{"formula": "α-cristobalite SiO2(101) surface with 4.9 single silanol groups per nm²", "case": "band of the O-H stretch of OH bonded to Hf (the 3rd highest in wavenumber of 3 such; one mode per cell) at the reacting site before the step Hf-O-H* + InMe3 → Hf-O-InMe2* + CH4 (earlier: HfCl4 binds at O-H and loses Cl as HCl, then H2O replaces the grafted group's Cl with OH, releasing HCl (three times)), simulation cell of 1.6 nm²", "xc": "GGA-PBEsol", "remark": "such values missed their lab check in r2SCAN+rVV10", "harmonic normal-mode frequency [cm^-1]": 3709}